- Ge (germanium), substitutional O impurity (O_Ge), at the measured lattice, charge -2, Cs symmetry, local vibrational mode: the 2nd highest of 2: RPBE harmonic frequency calculated in the 64-atom host supercell with one k-point 292 cm-1
- gaseous RhOBr, name: bromooxorhodium: ωB97X-D3(BJ) ω_harm (mode 1 of 3, numbered by increasing wavenumber) 108 cm-1, ω_harm (mode 2 of 3, numbered by increasing wavenumber) 287 cm-1, ω_harm (mode 3 of 3, numbered by increasing wavenumber) 1014 cm-1
- m-hafnia, O–O defect pair (O_i–O_i), charge +1, at a 3-fold site of O, C1 symmetry, local vibrational mode: the highest of 2: RPBE at r2SCAN's lattice (remark: its lab check passed, but had no case like this) harmonic wavenumber 889 cm-1
- ZnO (zinc(II) oxide), vacancy–H defect pair (Vac_O–H_i), charge +1, C3v symmetry, local vibrational mode: the highest of 2, 2-fold degenerate: DFT (r2SCAN) (remark: the H fills the vacancy) harmonic wavenumber 889 cm-1, harmonic frequency calculated in the 72-atom host supercell with one k-point 890 cm-1, ω_harm (defect H → D) 649 cm-1
- clean Si(001)-2×1, gain peak (mostly the scissor of PH2 bonded to Si) in the infrared difference spectrum (after less before, reacting groups only, field normal to the surface, 20 cm-1 line width) of the step PH3(g) → PH2* + H* (at the two atoms of one dimer (bare Si and bare Ge)), 2.4 nm² cell: r2SCAN+rVV10 (remark: the product may have lower forms) harmonic wavenumber 1072 cm-1
- hydroxylated (101) face of α-cristobalite SiO2 with 4.9 OH nm⁻² present as single silanols, band of the O-H stretch of weakly hydrogen-bonded OH bonded to Si (one mode per cell) at the reacting site after the step Mo(CO)6 → Mo(CO)5* + CO, lateral cell size 1.6 nm²: DFT (PBEsol) (remark: such values missed their lab check in r2SCAN+rVV10; the product may have lower forms) harmonic wavenumber 3698 cm-1
- wurtzite AlN (space group P63mc), Sc on Al's site next to interstitial H, charge +1, Cs symmetry, local vibrational mode: the 2nd highest of 3, a bend or wag of H across its bond to N: PBEsol at r2SCAN's lattice harmonic wavenumber 975 cm-1
- gaseous AlH2F⁻, doublet, anion of: fluorodihydridoaluminium: ωB97X-D3(BJ) ω_harm (mode 1 of 6, numbered by increasing wavenumber) 554 cm-1, ω_harm (mode 2 of 6, numbered by increasing wavenumber) 634 cm-1, ω_harm (mode 3 of 6, numbered by increasing wavenumber) 666 cm-1, ω_harm (mode 4 of 6, numbered by increasing wavenumber) 749 cm-1, ω_harm (mode 5 of 6, numbered by increasing wavenumber) 1679 cm-1, ω_harm (mode 6 of 6, numbered by increasing wavenumber) 1690 cm-1